rhombohedral LiSbTe2 (R-3m, no. 166); PBEsol; lowest Γ-point phonon frequency excluding acoustic modes (imaginary reported as negative) 74.18 1/cm
K2ClBr (R-3m), +1.5% uniaxial strain along [11-20]; vdW-DF-cx; lowest Γ-point phonon frequency excluding acoustic modes (imaginary reported as negative) 87.12 1/cm
orthorhombic WMoN2 (Pmm2, no. 25); PBEsol; lowest Γ-point phonon frequency excluding acoustic modes (imaginary reported as negative) 108.9 1/cm
trigonal InGaAlP3 (P3m1, no. 156); MACE-MPA-0 (machine-learned potential); lowest Γ-point phonon frequency excluding acoustic modes (imaginary reported as negative) 61.02 1/cm
cubic Ca3CTe (Pm-3m, no. 221); RPBE; lowest Γ-point phonon frequency excluding acoustic modes (imaginary reported as negative) 59.67 1/cm
cubic Ti3Cu (Pm-3n, no. 223); EAM (force field); lowest Γ-point phonon frequency excluding acoustic modes (imaginary reported as negative) 67.92 1/cm
YGaO3 (R-3c); SevenNet-l3i5 (machine-learned potential); lowest Γ-point phonon frequency excluding acoustic modes (imaginary reported as negative) -129.6 1/cm
tetragonal Fe3PtNi (P4mm, no. 99); PET-OMat-S (machine-learned potential); lowest Γ-point phonon frequency excluding acoustic modes (imaginary reported as negative) 46.91 1/cm
hexagonal Co2Cu3Al3 (P-6m2, no. 187); SevenNet-l3i5 (machine-learned potential); lowest Γ-point phonon frequency excluding acoustic modes (imaginary reported as negative) 31.97 1/cm
GaBP2 (R3m), -4.5% biaxial strain in the (0001) plane; PBEsol; lowest Γ-point phonon frequency excluding acoustic modes (imaginary reported as negative) 114.9 1/cm
trigonal InGaSb2 (P3m1, no. 156); CHGNet 0.3.0 (machine-learned potential); lowest Γ-point phonon frequency excluding acoustic modes (imaginary reported as negative) 24.91 1/cm
ZrS2, sheet, +0.75% biaxial strain in its plane; LDA; lowest Γ-point phonon frequency excluding acoustic modes (imaginary reported as negative) 160.3 1/cm